Computed values

* o-trizirconium tetranitride, neutral vacancy on the nitrogen sublattice (V_N), Wyckoff position 4c at (0.4, 0.25, 0.97), N-rich limit: r²SCAN formation energy 2.86 eV
* Zr2Ga3 (Fdd2, #43), neutral vacancy on the gallium sublattice (V_Ga), Wyck. 16b, frac. coords. 0.07 0.12 0.51, Ga-rich environment: r²SCAN formation energy 2.24 eV
* Sr2Zn2As3 (C2/m, #12), neutral vacancy on the strontium sublattice (V_Sr), Wyckoff 4i, x = 0.23, y = 0, z = 0.84, strontium-rich growth: r²SCAN formation energy 3.24 eV
* HfFeSi (Pnma), neutral Si vacancy, Si-rich: r²SCAN formation energy 3.70 eV
* zinc-blende magnesium telluride, neutral vacancy on the magnesium sublattice (V_Mg), Mg-rich chemical potentials: r²SCAN+rVV10 formation energy 4.57 eV
* CaTiN2 (Pmmn, #59), neutral vacancy on the calcium sublattice (V_Ca), Ca-rich chemical potentials: r²SCAN formation energy 5.86 eV
* Ir2MnGa (Fm-3m), neutral Mn vacancy, Mn-rich: r²SCAN formation energy 1.93 eV
* Ba2FeWO6 (R-3m), neutral Fe vacancy, Fe-rich: r²SCAN+U formation energy 0.56 eV
* URuB4 (Cmmm), neutral B vacancy, site 4j at 0 0.41 0.5, B-rich: r²SCAN formation energy 1.69 eV
* L12 FeNi3 (Pm-3m), neutral Fe vacancy, Fe-rich: r²SCAN formation energy 1.84 eV
* La2CuMnSe5 (Cmc21, #36), neutral vacancy on the lanthanum sublattice (V_La), 4a position, fractional coordinates 0, 0.12, 0, lanthanum-rich environment: r²SCAN formation energy 6.58 eV
* Mo2GaC MAX phase (P63/mmc, #194), neutral vacancy on the molybdenum sublattice (V_Mo), Mo-rich chemical potentials: r²SCAN formation energy 1.19 eV
* clinoenstatite (magnesium metasilicate), neutral vacancy on the oxygen sublattice (V_O), 4e (0.39, 0.22, 0.51), O-rich environment: r²SCAN formation energy 5.96 eV
* FeAl6Ge2 (P-62m, #189), neutral vacancy on the germanium sublattice (V_Ge), Ge-rich chemical potentials: r²SCAN formation energy 1.39 eV
* Sr4CaMn2O6S2 (P-4m2, #115), neutral vacancy on the calcium sublattice (V_Ca), Ca-rich chemical potentials: r²SCAN formation energy 3.83 eV
* FeNb4S8 (P63/mmc, #194), neutral vacancy on the iron sublattice (V_Fe), Fe-rich chemical potentials: r²SCAN formation energy 1.25 eV
* Rh2MnAl (Fm-3m), neutral Rh vacancy, Rh-rich: r²SCAN formation energy 1.89 eV
* orthorhombic Gd2TiO5, neutral vacancy on the gadolinium sublattice (V_Gd), Wyckoff position 4c at (0.11, 0.25, 0.22), Gd-rich limit: r²SCAN formation energy 13.78 eV
* LaGdHf2O7 (Imma, #74), neutral vacancy on the oxygen sublattice (V_O), 4e (0, 0.25, 0.83), O-rich environment: r²SCAN formation energy 6.26 eV
* YCdInS4 (Imma, #74), neutral vacancy on the yttrium sublattice (V_Y), Y-rich chemical potentials: r²SCAN formation energy 8.94 eV
* α-dimagnesium silicate, neutral vacancy on the magnesium sublattice (V_Mg), 4a position, fractional coordinates 0, 0, 0, magnesium-rich environment: r²SCAN formation energy 9.51 eV
* Ni3AuSi6 (R-3m, #166), neutral vacancy on the silicon sublattice (V_Si), Wyckoff position 6c at (0, 0, 0.21), Si-rich limit: r²SCAN formation energy 1.14 eV
* Mg2Ti3O8 (P63mc, #186), neutral vacancy on the titanium sublattice (V_Ti), Ti-rich chemical potentials: r²SCAN formation energy 12.92 eV
* hafnium diphosphide (Pnma, #62), neutral vacancy on the phosphorus sublattice (V_P), Wyckoff position 4c at (0.11, 0.25, 0.46), P-rich limit: r²SCAN formation energy 0.96 eV